At the r2SCAN on HSE06 geometries level, a vacancy–N defect pair (VSi–NC) in 4H-silicon carbide (4H polytype, charge -1, spin 1, on the hexagonal site of C and the quasi-cubic site of Si, about Cs symmetry, nucleus: C with 3 Si at 1.82 to 1.84 Å, with the most spin, mean of 2 alike) (remark: in a test radical the isotropic part was over 25% off the all-electron value) shows an isotropic ¹³C hyperfine coupling a of 76.7 MHz and an axial ¹³C hyperfine coupling b (A∥ = a + 2b) of 24.8 MHz.